crystal & space group & case & method & remark & result \\
\hline
Cu₃Ni₂Zr & No. 191 & - & RPA@r²SCAN & - & formation energy -0.16 eV/atom \\
rocksaline MgN₂W & - & - & DFT-PBEsol & - & hole mass (harmonic mean over directions) 0.365 m_e; shear modulus (Hill average) 207.3 GPa; Young's modulus (Hill average) 496.3 GPa; elastic constant C11 608.8 GPa; elastic constant C12 169.4 GPa \\
B₃Fe₄ & No. 15 & +1.5% shear strain between [001] and [010] & MACE-MPA-0 (machine-learned potential) & - & energy relative to the unstrained cell 0.762 meV/atom; shear stress 1.913 GPa \\
Ba₆CuNi & No. 163 & - & PET-OMat-S (machine-learned potential) & - & bulk modulus 12 GPa \\
C5H5Br2N & Pca21 & at 3 GPa & r²SCAN+D3(BJ) & - & lowest optical phonon at the zone centre (negative if imaginary) 15.33 cm⁻¹ \\
CCrGaZr & No. 156 & - & DFT-HSE06 & - & volume 14.7 Å³/atom \\
N₄UW & No. 123 & - & HSE12 & - & density of states within about 0.2 eV of the Fermi level 0.088 states/eV per atom \\
Ba₃Co₂O₉Sr & No. 164 & on the lattice of Ba3SrIr2O9 & DFT-r2SCAN & - & mean distance to the nearest neighbour 2.081 Å; mean distance from the Co site to its 6 nearest neighbours 1.935 Å \\
Pd₈Tl & No. 139 & - & DFT-r2SCAN & - & density 12.44 g/cm³; mean distance to the nearest neighbour 2.768 Å; lattice constant a 8.444 Å; lattice constant c 3.954 Å; mean distance from the Tl site to its 12 nearest neighbours 2.833 Å \\
AsAuPb & No. 198 & - & DFT-PBEsol & - & volume 23.2 Å³/atom \\
CrPd₆Y & No. 123 & - & DFT-HSE06 & not the ground state & magnetic moment 0.44 μB/atom \\
Ta₂W₅ & No. 12 & - & DFT-r2SCAN & - & density 18.48 g/cm³; mean distance to the nearest neighbour 2.758 Å; lattice constant a 9.624 Å; lattice constant b 4.528 Å; lattice constant c 5.312 Å; β of the conventional cell 95.90 ° \\
In4SSe3Te2 & R3m & - & r²SCAN+D3(BJ) & - & volume 26.7 Å³/atom \\
Cl₆Cu₂InTl & No. 148 & -0.75% uniaxial strain along [11-20] & N12 & - & theoretical smallest direct gap 1.468 eV \\
Ba₂CaRuSe₆ & No. 87 & -1.2% biaxial strain in the (001) plane & DFT-HSE06 & - & theoretical smallest direct gap 1.280 eV; largest spin moment on one atom 0.000 μB \\
Lu₃Ni₂Pd & No. 123 & +2% biaxial strain in the (100) plane & DFT-HSE06 & - & theoretical band gap 0.00 eV \\